compound	space group	case	method	remark	result
ordered Hf0.2Ti0.8S2	C2/m, No. 12	+0.8% biaxial strain in the (001) plane	GW (G0W0 from r²SCAN)	-	calculated electronic band gap 1.0 eV
TiNi2	Fd-3m	-	r2SCAN	-	near-Fermi-level density of states (DOS, window half-width ≈ 0.2 eV) 1.170 states/eV per atom
Zr5Nb3Pd2	Amm2, No. 38	-	LDA	doubtful: it includes the strain energy of another functional's geometry	ΔHf -0.1 eV/atom
Mn7Ir	I4/mmm	-	r2SCAN	doubtful	ΔHf -0.2 eV/atom
O1-nickel dioxide	-	+3.6% shear strain between [1-100] and [0001]	LDA	doubtful: it relaxed to a cell whose proportions differ from the given one's by over 8%; without LO-TO splitting	highest phonon wavenumber at q = 0 (without LO–TO splitting) 659 cm^-1
Ba3La4O9	R3, No. 146	-	r²SCAN+D3(BJ)-ATM	doubtful: it includes the strain energy of another functional's geometry	ΔHf -3.3 eV/atom
Mg2AgZn2Hg	C2/m, No. 12	+0.75% biaxial strain in the (001) plane	r2SCAN	-	volume per atom 18 Å³ per atom
Zn4S2SeTe	Amm2	-	r2SCAN	without LO-TO splitting	highest phonon wavenumber at q = 0 (without LO–TO splitting) 292 cm^-1